First-principles data

We ran r²SCAN on an O atom (bonded to 2 In and 2 Zn; 3.98 Å from the defect) at interstitial H (charge -1; as a hydroxyl; nearest metals In at 2.6 Å, Zn at 2.6 Å, In at 2.6 Å, Zn at 2.7 Å and In at 2.9 Å) in amorphous In-Zn oxide (In:Zn = 1:1) (remark: not checked against measurements; a learned potential made the glass; it may ionize in a larger cell; metals trap two of the electrons, and in HSE06 such forms are almost never as stable as charge +1; without the cell's charged background, about 0.2 eV higher per unit of positive charge; with the core hole its sign may differ) and found that its O 1s binding energy shift without final-state effects, relative to the O average in the defect-free film is 0.63 eV and its initial-state chemical shift of the O 1s XPS binding energy from the same atom's defect-free value is 0.27 eV.

When polar orthorhombic (Pca21) HfO2 with Sr on 3.12% of the cation sites and compensating vacancies on 1.56% of the O sites ((001) film at 0% biaxial strain, one quasi-random Hf31SrO63 cell, uniform polarization reversal with oxygen crossing the cation planes, through Pbcm) is calculated with r2SCAN+rVV10 (remark: not checked against measurements), the switching barrier Eb is 163.1 meV per formula unit, the energy difference between the reversed and initial states at fixed dopant positions is -0.1 meV per formula unit and the ½ΔP on switching, c-axis component is 65.8 μC/cm2.